First-principles data

Formula  Space group  System  Functional  Result
Mo4Re  C2/m  -1% biaxial strain in the (001) plane  PBEsol  maximum distance from Mo to its first-shell neighbors 2.734 angstrom; strain perpendicular to the (001) plane 0.992 %
WMoO6  Pmc21  -  rVV10  maximum distance from Mo to its first-shell neighbors 2.133 angstrom
ordered Mo0.75W0.25S2  Imm2, no. 44  biaxially strained by +0.5% in the (010) plane  PBE+D3(BJ)  maximum distance from Mo to its first-shell neighbors 2.410 angstrom; strain perpendicular to the (010) plane -0.164 %
WMoIrPt  Pmm2  +1% uniaxial strain along [001]  r2SCAN  maximum distance from Mo to its first-shell neighbors 2.826 angstrom; average transverse strain -0.231 %
MoTaAs3  C2/m  +0.5% uniaxial strain along [100]  PBE  maximum distance from Mo to its first-shell neighbors 2.626 angstrom; average transverse strain -0.154 %
Mo7Ti  C2/m, no. 12  [001] axis strained uniaxially by -2%  r2SCAN  maximum distance from Mo to its first-shell neighbors 2.763 angstrom; average transverse strain 0.695 %
LiMoPO5  Pnma  -  LDA  maximum distance from Mo to its first-shell neighbors 2.097 angstrom
MoO6Re  Cmmm, no. 65  biaxially strained by -1.5% in the (100) plane  PBE  maximum distance from Mo to its first-shell neighbors 1.912 angstrom; strain perpendicular to the (100) plane 0.516 %
ordered W0.75Mo0.25O3  Pmm2, no. 25  biaxially strained by -3% in the (001) plane  PBEsol  maximum distance from Mo to its first-shell neighbors 1.855 angstrom; strain perpendicular to the (001) plane 3.703 %
WMo2AlN4  Cm  +1.5% biaxial strain in the (001) plane  PBE  maximum distance from Mo to its first-shell neighbors 2.132 angstrom; strain perpendicular to the (001) plane -0.923 %
Sn2WMoSe8  Imm2  -2.4% uniaxial strain along [001]  r2SCAN+rVV10  maximum distance from Mo to its first-shell neighbors 2.590 angstrom; average transverse strain 0.688 %
ordered Mo0.25W0.75S2  Imm2, no. 44  biaxially strained by +0.8% in the (001) plane  PBE+D3(BJ)  maximum distance from Mo to its first-shell neighbors 2.407 angstrom; strain perpendicular to the (001) plane -0.205 %
HfMo3N4  C2/m, no. 12  [100] axis strained uniaxially by +1.2%  PBE  maximum distance from Mo to its first-shell neighbors 2.246 angstrom; average transverse strain -0.321 %
ordered W0.5Mo0.5Te2  Pmn21, no. 31  biaxially strained by -0.5% in the (001) plane  PBE+D3(BJ)  maximum distance from Mo to its first-shell neighbors 2.843 angstrom; strain perpendicular to the (001) plane 0.639 %
ordered W0.5Mo0.5Si2  C2/m, no. 12  [001] axis strained uniaxially by +3%  PBEsol  maximum distance from Mo to its first-shell neighbors 2.622 angstrom; average transverse strain -0.569 %
Mo5Ta  P2/m, no. 10  [010] axis strained uniaxially by -1.5%  LDA  maximum distance from Mo to its first-shell neighbors 3.197 angstrom; average transverse strain 0.503 %